Relaxed structures from a DFT study of Mo substituting for Co at the Σ5 (310)[001] symmetric tilt grain boundary in fluorite CoSi2

They can include metastable forms and reference structures, such as a clean host or a free molecule. Learned potentials proposed many of the starting structures, and made any amorphous part.

A bicrystal and its third vector (Co57MoSi116), relaxed in r2SCAN:
174
Lattice="10.6311 0 -0.0023 0 8.4046 -0.0033 -0.0054 -0.0099 24.8302" pbc="T T T"
Co 2.727 0.783 0.029
Si 3.653 7.07 0.007
Co 8.014 0.843 0.064
Si 0.059 6.96 0.962
Si 1.293 2.666 1.144
Si 9.3 2.704 1.14
Si 6.722 2.503 1.175
Si 3.933 2.688 1.155
Co 5.467 6.51 1.215
Co 7.836 4.402 1.834
Si 1.419 0.254 1.95
Si 4.04 0.046 1.969
Si 6.634 0.033 1.979
Si 9.235 0.233 1.963
Co 2.624 4.322 1.968
Co 5.314 1.777 2.722
Co 10.605 1.848 2.802
Si 1.356 5.992 2.82
Si 9.26 5.998 2.781
Si 3.97 5.969 2.869
Si 6.681 6.008 2.999
Si 9.241 3.53 3.61
Co 2.648 7.717 3.632
Si 1.332 3.509 3.657
Si 3.98 3.473 3.664
Si 6.618 3.483 3.655
Co 8.006 7.725 3.669
Co 10.596 5.187 4.446
Si 1.306 0.98 4.497
Si 3.988 0.985 4.489
Si 6.632 0.98 4.496
Si 9.316 0.999 4.517
Co 5.302 5.154 4.548
Co 2.643 2.648 5.334
Co 7.967 2.663 5.317
Si 1.309 6.865 5.327
Si 3.975 6.866 5.332
Si 9.313 6.874 5.344
Si 6.638 6.879 5.363
Si 1.312 4.357 6.15
Co 10.624 0.135 6.197
Co 5.307 0.152 6.18
Si 3.946 4.335 6.184
Si 6.667 4.348 6.186
Si 9.298 4.352 6.174
Si 1.311 1.828 7.027
Si 3.955 1.806 7.037
Si 9.294 1.834 7.038
Co 2.633 6.042 7.018
Co 7.986 6.059 7.017
Si 6.66 1.817 7.051
Co 5.315 3.508 7.829
Co 0.012 3.529 7.861
Si 1.289 7.693 7.894
Si 3.971 7.714 7.85
Si 6.635 7.719 7.87
Si 9.311 7.725 7.908
Si 6.632 5.198 8.637
Co 2.586 0.958 8.743
Si 1.334 5.193 8.703
Si 3.979 5.181 8.652
Si 9.315 5.21 8.676
Co 7.987 0.98 8.774
Si 3.96 2.672 9.434
Si 9.307 2.696 9.539
Si 1.307 2.697 9.569
Si 6.612 2.709 9.575
Co 5.301 6.852 9.583
Co 10.625 6.906 9.656
Si 3.946 0.112 10.332
Co 7.985 4.395 10.292
Si 6.613 0.116 10.366
Co 2.719 4.346 10.391
Si 1.288 0.225 10.542
Si 9.28 0.236 10.555
Co 5.184 1.82 11.136
Si 1.398 6.042 11.128
Si 3.941 6.079 11.149
Si 9.175 6.11 11.132
Si 6.623 5.925 11.17
Co 10.571 2.027 11.357
Si 1.809 3.167 12.135
Si 8.83 3.405 12.141
Co 6.566 3.612 12.243
Si 4.271 3.761 12.175
Si 3.358 1.264 12.392
Si 6.995 1.361 12.417
Co 2.625 7.531 12.442
Co 7.879 7.633 12.435
Si 10.592 1.246 13.37
Si 1.472 5.8 13.529
Si 9.139 5.851 13.529
Co 5.164 1.843 13.615
Si 6.623 5.7 13.556
Si 3.961 5.875 13.572
Mo 0.038 3.743 13.871
Co 2.811 3.992 14.243
Co 7.958 4.085 14.379
Si 1.437 8.137 14.417
Si 9.143 8.142 14.42
Si 3.996 8.35 14.386
Si 6.561 8.35 14.38
Co 0.007 6.426 15.141
Co 5.305 6.616 15.152
Si 1.514 2.333 15.275
Si 6.603 2.43 15.286
Si 9.106 2.362 15.29
Si 3.992 2.381 15.417
Co 2.651 0.626 16.108
Co 7.937 0.648 16.079
Si 1.442 4.871 16.056
Si 4.02 4.9 16.071
Si 6.618 4.914 16.089
Si 9.203 4.901 16.106
Co 0.014 3.217 16.739
Si 1.298 7.361 16.905
Si 4.016 7.394 16.946
Si 6.598 7.398 16.937
Si 9.307 7.38 16.9
Co 5.314 3.238 16.999
Si 1.309 1.519 17.75
Si 9.301 1.527 17.736
Co 2.672 5.721 17.745
Si 3.988 1.507 17.802
Si 6.628 1.521 17.775
Co 7.941 5.748 17.775
Si 1.31 4.022 18.545
Si 9.302 4.023 18.525
Si 6.642 4.069 18.647
Co 5.311 8.238 18.643
Co 10.624 8.24 18.557
Si 3.974 4.055 18.651
Co 2.623 2.352 19.433
Co 7.986 2.367 19.432
Si 1.333 6.558 19.433
Si 9.292 6.57 19.441
Si 3.975 6.557 19.495
Si 6.647 6.573 19.5
Si 9.301 0.672 20.232
Co 10.601 4.847 20.208
Si 1.334 0.639 20.259
Si 3.986 0.701 20.317
Si 6.638 0.704 20.304
Co 5.3 4.872 20.359
Si 1.262 3.141 21.08
Si 3.904 3.22 21.121
Si 6.686 3.22 21.125
Si 9.321 3.154 21.104
Co 2.651 7.418 21.189
Co 8.025 7.451 21.184
Si 1.298 5.715 21.854
Si 6.727 5.69 21.919
Si 9.327 5.699 21.922
Co 10.617 1.348 21.973
Co 5.301 1.606 22.048
Si 3.94 5.641 22.076
Co 2.439 4.02 22.792
Si 4.016 8.293 22.797
Si 6.642 8.298 22.77
Co 8.065 4.033 22.863
Si 1.339 8.098 22.993
Si 9.342 8.084 23.006
Si 1.397 2.147 23.531
Si 9.234 2.161 23.523
Si 6.716 2.331 23.599
Si 3.925 2.52 23.607
Co 5.436 6.544 23.557
Co 0.066 6.263 23.716
Co 10.596 3.708 24.369
Si 6.365 4.618 24.637
Co 4.026 4.771 24.658
Si 1.784 5.125 24.811
Si 8.86 5.275 24.758
Si 7.236 7.126 24.807
